| Compound | Space group | System | Theory | Remark | Result |
|---|---|---|---|---|---|
| cubic W | Pm-3n, #223 | beryllium at a substitutional site (BeW), the lowest of the inequivalent sites | PBEsol on r²SCAN geometries | not checked against measurements | dissolution energy of Be, referenced to bulk Be 0.97 eV |
| CH2CHCH adsorbed on Al/Rh-terminated RhAl(110) precovered with 5.9 AlCl per nm² | - | 1.01 nm² cell | rev-vdW-DF2 | an adsorbed state may be short-lived | smallest bond length between C of the adsorbate and Al of the surface 1.98 Å; smallest bond length between C of the adsorbate and Rh of the surface 2.14 Å; longest intra-adsorbate C-H bond length 1.10 Å; maximum C-C bond length within the adsorbate 1.44 Å |